cubic RuAl in No. 221, platinum atoms randomly occupying ruthenium lattice sites, 11.8 defects per 100 lattice sites, i.e. 24% of the Ru sublattice | DFT (PBEsol) | RMS atomic displacement from lattice sites: 0.06 Å | largest principal strain against the perfect crystal at equal volume, in any cell, uncertain by up to 2 points: 0.2 %
cubic NiAl in No. 221, argon atoms randomly occupying aluminum lattice sites, 6.1 defects per 100 lattice sites, i.e. 12% of the Al sublattice | DFT (PBEsol) (remark: the lattice partly rebuilt itself on relaxing; a cell changed shape, which a film might not allow) | RMS atomic displacement from lattice sites: 0.78 Å | largest principal strain against the perfect crystal at equal volume, in any cell, uncertain by up to 2 points: 11.5 %
hexagonal Ru in No. 194, zirconium atoms randomly occupying ruthenium lattice sites, 6.2 for every 100 atomic sites of the perfect crystal | DFT (PBEsol) | RMS atomic displacement from lattice sites: 0.07 Å | largest principal strain against the perfect crystal at equal volume, in any cell, uncertain by up to 2 points: 0.4 %
cubic Ir in No. 225, rhenium atoms randomly occupying iridium lattice sites, 2.9 for every 100 atomic sites of the perfect crystal | DFT (PBEsol) | RMS atomic displacement from lattice sites: 0.01 Å | largest principal strain against the perfect crystal at equal volume, in any cell, uncertain by up to 2 points: 0.1 %
Cu in Fm-3m, randomly placed Zn atoms on Cu sites, 5.8 per 100 lattice sites | DFT (PBEsol) | RMS atomic displacement from lattice sites: 0.02 Å | largest principal strain against the perfect crystal at equal volume, in any cell, uncertain by up to 2 points: 0.8 %